DFT results

crystal & symmetry & system & functional & remark & E_f [eV] \\
\hline
tetragonal AsBiIn₂ & P4̄m2, #115 & neutral In_{As} defect, 32-atom simulation cell, with respect to the elemental phases & DFT (PBEsol) & - & 1.1 \\
trigonal Br₆KNaTe & P312, #149 & neutral Kᵢ defect, 27-atom simulation cell, with respect to the elemental phases & PET-OMat-S (machine-learned potential) & - & -2.3 \\
monoclinic BiSe₅Y₆ & C2/m, #12 & neutral V_{Se} defect (site 1 of 3), 36-atom simulation cell, with respect to the elemental phases & r²SCAN+SOC & doubtful: it includes the strain energy of another functional's geometry & 4.2 \\
BaLaAgS3 & C2/m & neutral Ba-on-La antisite, 36-atom cell, from the pure elements & DFT (PBEsol) & - & 2.0 \\
trigonal PtS₂Se₂Ta & P3m1, #156 & neutral V_{Se} defect (next to 3 Pt), 24-atom simulation cell, with respect to the elemental phases & vdW-DF3-opt2 & doubtful: it includes the strain energy of another functional's geometry & 1.6 \\
rhombohedral Hf₄O & R3̄, #148 & neutral Hᵢ defect, in the oxygen-rich limit, using a cell of 30 atoms & DFT (PBEsol) & - & -0.4 \\
trigonal PtS₈SnTi₂ & P3m1, #156 & neutral Sn_{S} defect (site 5 of 8), 36-atom simulation cell, with respect to the elemental phases & r²SCAN+rVV10 & - & 1.9 \\
rhombohedral MgPd₄Ti₂Zn & R3̄m, #166 & neutral V_{Ti} defect, 32-atom simulation cell, with respect to the elemental phases & hybrid DFT (HSE06) & doubtful: it includes the strain energy of another functional's geometry & 1.8 \\
monoclinic C₄Ge₁₁Si & Pm, #6 & neutral Siᵢ defect, 48-atom simulation cell, with respect to the elemental phases & rev-vdW-DF2 & doubtful: it includes the strain energy of another functional's geometry & 3.4 \\
SrNiSnGe2 & I4mm & neutral Sn vacancy, 25-atom cell, from the pure elements & DFT (PBEsol) & - & 1.4 \\
cubic B₃LiN₆Sr₄ & Im3̄m, #229 & neutral V_{Sr} defect, 28-atom simulation cell, with respect to the elemental phases & TM & doubtful: it includes the strain energy of another functional's geometry & 6.5 \\
trigonal BaS₃Sr₂ & P3̄m1, #164 & neutral V_{Sr} defect, 24-atom simulation cell, with respect to the elemental phases & PET-OMat-S (machine-learned potential) & - & 7.1 \\
orthorhombic Ge₃HfPd₃Sc₂ & Amm2, #38 & neutral Sc_{Pd} defect (4-fold site), 36-atom simulation cell, with respect to the elemental phases & DFT (PBEsol) & - & 0.8 \\
orthorhombic La₄Pd₃Pt & Pmm2, #25 & neutral V_{La} defect (next to 3 Pd and 4 Pt), 32-atom simulation cell, with respect to the elemental phases & DFT (r2SCAN) & doubtful & 2.9 \\
tetragonal CrMoV₂ & P4/mmm, #123 & neutral antisite vanadium on the molybdenum sublattice, 32-atom simulation cell, with respect to the elemental phases & N12 & doubtful: it includes the strain energy of another functional's geometry & 0.1 \\
tetragonal Fe₂MnNZn & P4/mmm, #123 & neutral Fe_{Zn} defect, 30-atom simulation cell, with respect to the elemental phases & DFT (LDA) & doubtful: it includes the strain energy of another functional's geometry & 0.9 \\
tetragonal MnPt₂Ta & P4/mmm, #123 & neutral V_{Mn} defect, 32-atom simulation cell, with respect to the elemental phases & DFT (r2SCAN) & - & 2.2 \\
orthorhombic In₂STe₂ & Fdd2, #43 & neutral V_{In} defect, 30-atom simulation cell, with respect to the elemental phases & DFT (r2SCAN) & - & 2.3 \\
monoclinic Hf₂S₁₀TiZr₂ & Cm, #8 & neutral Ti_{Zr} defect (site 2 of 2), 30-atom simulation cell, with respect to the elemental phases & rev-vdW-DF2 & - & 0.8 \\
monoclinic Rb₂Se₂Te & Cc, #9 & neutral Se_{Te} defect, 30-atom simulation cell, with respect to the elemental phases & DFT (PBEsol) & - & 0.1 \\
CaY2Pd & P4/mmm & neutral Ca vacancy, 32-atom cell, from the pure elements & r²SCAN+rVV10 & - & 1.2 \\
tetragonal AuCa₂NPt & P4/mmm, #123 & neutral V_{Pt} defect, 30-atom simulation cell, with respect to the elemental phases & DFT (PBEsol) & - & 2.1 \\
tetragonal AlCoNbRu & P4mm, #99 & neutral V_{Al} defect (site 2 of 3), 48-atom simulation cell, with respect to the elemental phases & MACE-MPA-0 (machine-learned potential) & not the ground state & 3.1 \\
GaAl3AsSb3 & P3m1 & neutral Sb-on-As antisite, 32-atom cell, from the pure elements & PET-OMat-S (machine-learned potential) & - & 0.3 \\